compound & symmetry & case & functional & remark & result \\
\hline
Ba2PtPdGa6 & R-3m & (11-20) surface, 6.5 Å film & DFT (PBEsol) & - & D(E) averaged from about 0.2 eV below to about 0.2 eV above EF 0.557 states/eV per atom \\
Ga2TeS & - & neutral S-on-Te antisite in a sheet, 32-atom cell & HSE06 hybrid DFT & - & computed widest DOS gap near the Fermi level EF 2.098 eV; computed highest occupied to lowest unoccupied eigenvalue gap 2.098 eV \\
tetragonal RuW2Ta3 & P4/mmm & (101) slab, 12.1 Å slab & r2SCAN meta-GGA & - & average nearest-neighbour interatomic distance 2.679 Å; vertical distance between the film's topmost and bottommost nuclei 10.80 Å; closest atom–atom distance 2.565 Å \\
Zr2O & P-3m1 & neutral O interstitial, 27-atom cell, O-rich & DFT-LDA & doubtful: it includes the strain energy of another functional's geometry & defect formation energy -6.61 eV \\
hexagonal In5Sr & P6/mmm & (10-10) slab, 13.4 Å slab & HSE06 hybrid DFT & - & computed band gap 0.00 eV \\
monoclinic Ga2Ge2O7 & C2/c & - & DFT (PBEsol) & - & atomic volume 12.1 A^3/atom \\
tetragonal Ga3Zn4PdLa2 & P-4m2 & V_La^0 center, 30 atoms/cell & r2SCAN meta-GGA & - & average outward breathing displacement of the defect's nearest neighbours -0.021 Å; largest host-atom relaxation distance 0.252 Å \\
AgCl & - & thin (001)-oriented layer, around 8 Å in thickness & r2SCAN meta-GGA & - & E_vac − E_CBM 4.04 eV \\